Computed values

Task: estimate the r2SCAN on r2SCAN+rVV10 geometries result for a B atom (bonded to 3 H, and to 2 Ni and Al of the surface) of intact adsorbed BH3 on bare NiAl(110) (coverage 1.08 per nm²).
Answer: ground-state partial charge on B from Bader analysis 1.00 e, B Bader charge (core-hole state, incl. hole charge) -0.58 e and change in adsorbate Bader electron population from the ground state to the core-hole state (overestimates electron transfer) 0.89

Task: estimate the r2SCAN result for the bound B–vacancy pair, with the vacancy on the Si site, in TiSi₂ in Fddd (B adjacent to 3 Si and 3 Ti).
Answer: q_Bader(B) -1.79 e and V_Bader(B) 14.9 Å3